Calculated properties

1. In4GaBAs6 [P1, #1], point defect Si_B, 1/4 substitution: DFT-r2SCAN lattice constant a 4.139 Å, lattice constant b 8.209 Å, lattice constant c 9.338 Å, mean distance from the doped site to its 4 nearest neighbours 2.509 Å, change in volume per atom 1.387 %
2. MgMoN2 [P6_3/mmc, #194], point defect Pt_Mo, 1/8 substitution: DFT-r2SCAN lattice constant a 2.940 Å, lattice constant c 10.50 Å, mean distance from the doped site to its 6 nearest neighbours 2.237 Å, change in volume per atom 2.084 %
3. NbPtGe [P2_1/m, #11]: DFT-r2SCAN lattice constant a 6.660 Å, lattice constant b 3.848 Å, lattice constant c 11.33 Å
4. CaMg2Al2N4 [Cm, #8], point defect O_N (site 3 of 4), 5% O-doped: DFT-r2SCAN lattice constant a 11.30 Å, lattice constant b 3.271 Å, lattice constant c 8.030 Å, mean distance from the doped site to its 4 nearest neighbours 2.023 Å, change in volume per atom 0.742 %